DFT results

| Formula | Space group | Case | Method | Remark | Result |
|---|---|---|---|---|---|
| β-carborundum | - | C-site Sb (SbC), charge +1, defect conc. 1E20 cm-3, w/o free-carrier scattering | PBEsol (partly with r2SCAN force constants) + T-matrix and Boltzmann transport | the same calculation in r2SCAN missed its lab check on dopants that give free carriers; may not be converged in the phonon mesh | phonon thermal conductivity at room temperature with the defect's mass mismatch but unchanged force constants 178 W/(m·K) |
| the reaction SiFN(CH3)2* → SiN(CH3)2* + F* on Si-terminated tetragonal WSi2(112) | - | - | optB88-vdW//rev-vdW-DF2 | not checked against measurements | ΔEr (each adsorbed species calculated separately) -0.17 eV |
| gaseous GeOBr | - | name: bromooxogermanium | PBE0-D3(BJ)//ωB97X-D3(BJ) | not checked against measurements | ionisation energy (vertical) 10.16 eV; adiabatic ionization energy (AIE) including structural rearrangement of the cation 8.95 eV; vertical electron affinity (VEA) 2.97 eV; EA (adiabatic) 3.40 eV; anion VDE 3.69 eV |
| SiH2(NHtBu)2 adsorbed on β-Si3N4(0001) with 6.0 NH2 and 6.0 NH per nm² | - | molecular adsorbate, areal density 0.67 nm⁻² | rev-vdW-DF2//r2SCAN+rVV10 | not checked against measurements | adsorption energy, defined as E(adsorbate/surface) − E(surface) − E(free adsorbate) -0.62 eV |
| the aqueous cleavage of the Ge-Ge bond of Ge(GeH3)(OH)2-GeH3 (a cluster model of germanium) by HF with acetic acid | - | 3 further explicit waters, etchant at 1 mol/L, its parts already together, associative path | ωB97M-V/C-PCM//B3LYP-D4 | this method missed its lab check | G(product complex) − G(separated reactants) at 25 °C -6.2 kJ mol⁻¹ |
| Rh | Fm-3m | off-center H on Rh's site | DFT-r2SCAN | not checked against measurements | formation energy relative to the most stable H site 1.32 eV |
| CuAl2 (θ phase) (211) twin boundary with Cl on Cu sites | - | site of lowest segregation energy, one solute atom per 0.74 nm² | DFT-r2SCAN | - | nearest Al neighbor distance of the Cl solute 2.28 angstrom; Voronoi polyhedral volume of the Cl solute atom 17.6 Å3 |
| hydrogenated amorphous silicon carbonitride (SiCN:H) with 21% H (modelled as Si46N32C26H28) | - | one NH3 molecule, at one cell's bottleneck, in a ring of 8 Si, 3 C and 5 N atoms, centred 1.33 Å from the nearest atom of the undisturbed glass, closest contact H to H 1.70 Å | r2SCAN+rVV10 | not checked against measurements; the glass is a bond-switching model; bonds of the glass change; for the intact gas, which may also react with the glass; counted from a lower form of the glass; a lower path may be missing | permeation barrier (highest point on the lowest-barrier path through the glass, relative to the free gas) 2.59 eV; migration energy Em (deepest site to the peak of the lowest-barrier path across the glass) 3.47 eV; zero-point energy (ZPE) correction to the energy barrier for permeation 0.14 eV |
| non-crystalline In–Ga–Zn oxide with [In]:[Ga]:[Zn] = 1:3:2 | - | O atom (of a hydroxyl; neighbours Ga at 1.89 Å (which has 4 O), Zn at 2.19 Å (5 O); H at 0.966 Å; 0.97 Å from the defect) at interstitial H (charge -1; as a hydroxyl; nearest metals Ga at 2.4 Å, Zn at 2.7 Å, Ga at 2.9 Å, In at 3.1 Å and In at 3.2 Å) | LAK on r2SCAN geometries | such values missed their lab check; a learned potential made the glass; metals trap two of the electrons, and in HSE06 such forms are almost never as stable as charge +1; includes a lasting rearrangement of the glass | NQCC C_Q for ¹⁷O -7.19 MHz; EFG asymmetry parameter η 0.63 |
| zincite (zinc monoxide) | - | oxygen divacancy (VO–VO), N↑ − N↓ equivalent to 1 μB at q = +3 and 0 μB at q = +2 | DD-r2SCAN | one charge is never the lowest (negative U); the pair isn't bound at some charges | mass-weighted displacement ΔQ between charge states +3 and +2 6.20 amu^½ Å; max. atomic displacement, +3/+2 0.47 angstrom |
| bond scission of adsorbed CH3C(O)CHCHCHCH that gives CH3C(O)CHCHCHC* and H* on ruthenium (0001) | - | - | optB88-vdW//rev-vdW-DF2 | the same calculation in rev-vdW-DF2 missed its lab check | forward activation barrier from the adsorbed reactant 0.31 eV |
| asymmetric 70° (-1 -4 5 14)/(3 -2 -1 0) grain boundary in hcp Zn | - | - | DFT-PBEsol | not checked against measurements; a lower structure may exist; may depend on the cell's size | γGB 0.36 J m-2 |
| gaseous LaO(OH) | - | name: hydroxooxolanthanum | CCSD(T)//ωB97X-D3(BJ) | not checked against measurements | ionisation energy (vertical) 8.60 eV; first adiabatic ionization energy 8.30 eV; vertical electron affinity (VEA) 0.66 eV; EA (adiabatic) 0.66 eV; anion VDE 0.77 eV |
| the reaction Ir(MeCp)(chd)* → Ir(cyclo[C(CH2)CHCHCHCH])(chd)* + H* on Ir(111) | - | chd: 1,3-cyclohexadiene | rev-vdW-DF2 | this method missed its lab check | forward activation barrier from the adsorbed reactant 0.60 eV; saddle-point energy with respect to the gaseous reactant -0.58 eV |
| the aqueous cleavage of the Si-O bond of Si(CH3)2(OH)-OH (a cluster model of a low-k organosilicate) by HF with H3O⁺ | - | 3 further explicit waters, etchant at 1 mol/L, its parts already together, direct path with no adduct | PBE0-D3(BJ)/SMD//B3LYP-D4 | this method missed its lab check; the change with temperature is unreliable | log10(k_Eyring/s⁻¹) per bond at 80 °C with 1 mol/L pre-associated etchant 2.4 |
| pair of neutral Sc and Sb atoms in vacuum | - | state: lowest found, energy reference: free atoms | scalar-relativistic MP2 | not checked against measurements | interatomic potential at 1.2 Å 77.92 eV; interatomic potential at 1.3 Å 52.48 eV; interatomic potential at 1.4 Å 34.98 eV; interatomic potential at 1.5 Å 23.40 eV; interatomic potential at 1.6 Å 15.28 eV; interatomic potential at 1.8 Å 6.228 eV |
| Sn adatom on a free-standing 1H-WS2 monolayer with a nearest-neighbour S divacancy in the top layer | - | - | rev-vdW-DF2 on r2SCAN+rVV10 geometries | not checked against measurements; assumes that the spin changes freely | ΔE‡ for downward passage through the sheet, relative to the landing site on the upper face 5.60 eV; activation energy for passing through the sheet from below, starting from the landing site 4.00 eV |
| homogeneous gas reaction in which Mo(CO)5 oxidatively adds SiH2Cl2 to afford Mo(SiH2Cl)Cl(CO)5 | - | - | PW6B95-D3(BJ)//ωB97X-D3(BJ) | the same calculation in ωB97M-V missed its lab check on activation energies | 298 K activation enthalpy for the singlet channel measured from the separated-reactant asymptote 7.9 kJ mol⁻¹ |
| aqueous Si(OH)3-OSi(OH)3 + OH⁻ reaction (Si–O cleavage, SiO2 cluster model) | - | 1 M etchant, 4 more waters treated explicitly, associative channel | ωB97M-V/C-PCM//B3LYP-D4 | this method missed its lab check; the change with temperature is unreliable | base-10 logarithm of the per-bond Eyring rate in s⁻¹ at 80 °C and an etchant concentration of 1 mol L⁻¹ 3.2 |
| gaseous ZrCl(OMe) | - | name: chloro(methoxo)zirconium | r2SCAN-D4//ωB97X-D3(BJ) | the singlet is spin-contaminated, so the true gap may differ much; a ground state's spin is unsure | singlet–triplet splitting ΔEST (singlet minus triplet, no ZPE) 0.12 eV |
| Ru substituting for one Si atom at a depth of 1.5 Å in Si-terminated IrSi(011) | - | lattice parameters b < a < c | BEEF-vdW on rescaled rev-vdW-DF2 geometries | the same calculation in rev-vdW-DF2 missed its lab check on pure metals; a whole plane shifted sideways, so it may depend on the slab's size; reference state: a whole plane shifted sideways, so it may depend on the slab's size | segregation energy relative to the equivalent site 4.5 Å below the surface (negative if this site is favored) -0.41 eV |
| bare Mo(110) | - | C atom (bonded to H, N and C, and to Mo of the surface; one of 2 alike) of intact adsorbed imidazole, coverage 0.89 per nm² | r2SCAN ΔSCF on r2SCAN+rVV10 geometries | not checked against measurements | core-level C 1s binding-energy shift (relative to C bonded to H, C and N in gaseous imidazole, 1.37 and 1.37 Å from its heavy neighbours, after adding the adsorbate-free surface's work function) -1.54 eV; initial-state part of the C 1s shift (relative to C bonded to H, C and N in gaseous imidazole, 1.37 and 1.37 Å from its heavy neighbours, after adding the adsorbate-free surface's work function) 1.86 eV; final-state (screening) part of the C 1s shift (relative to C bonded to H, C and N in gaseous imidazole, 1.37 and 1.37 Å from its heavy neighbours, after adding the adsorbate-free surface's work function) -3.40 eV |
| gas-phase dissociative electron attachment e⁻ + GeMe(OH)2 → GeMe(OH) + OH⁻ | - | - | CCSD(T)//ωB97X-D3(BJ) | not checked against measurements | thermochemical threshold at 0 K 0.97 eV |
| hydroxylated monoclinic ZrO2(-111), with 4.5 bridging OH per nm² | - | reaction OH* + aniline → NHPh* + H2O, 1.33 nm² cell, gas at 10 Pa | transition-state theory on rev-vdW-DF2//r2SCAN+rVV10 | this method missed its lab check on sticking probabilities; includes a rearrangement of the surface | kB T² d ln k/dT for the reaction from the adsorbed state at 250 °C 0.37 eV; log10 of the forward rate constant from the adsorbed state (s⁻¹) at 250 °C 8.8 |